α-cristobalite SiO$_2$(101) with 4.9 Q³ silanols/nm², surface O atom (bonded to Si, and to Si of the adsorbate; 0.4 Å below the adsorbate-free surface's top heavy atom) beside the adsorbed product of the step O-H* + SiMe3Cl → O-SiMe2Cl* + CH4, adsorbate coverage of 0.61 per nm²
functional: r2SCAN+rVV10
remark: the product may have lower forms
d(O–Si): 1.61 Å
interatomic distance of the O-Si bond (substrate to adsorbate): 1.63 Å